Computed values

## α-germanium telluride, (0001) biaxial strain, ε = -2%
B3LYP results
computed band-gap energy: 1.1 eV
measured: unstrained GeTe (R3m): optical gap 0.8 eV (crystalline, approximate absorption edge, probably Burstein-shifted above the true gap)

## tetragonal platinum(II) sulfide, at 4 GPa
GW (G0W0 from PBE) results
computed band-gap energy: 1.1 eV
measured: PtS (P42/mmc) at ambient pressure: band gap 0.64 eV (thermal gap)